Computed values

1. MgMn2MoO6 in R3: r²SCAN+U ΔH_f -2.23 eV atom⁻¹
2. Sn3O2 in C2: r²SCAN+rVV10 D_calc 6.00 g/cm³, formation energy ΔE_cp relative to the most competing phases 72 meV per atom, energy of cohesion 4.32 eV atom⁻¹, D(E_F) 0.02 per eV per atom
3. K2SnO3 in Pnma, (120) surface: r2SCAN meta-GGA surface energy σ 0.63 J/m2
4. GaInPb₂Te₅ in Pbca: r²SCAN+rVV10 volume per atom 35.2 Å3/atom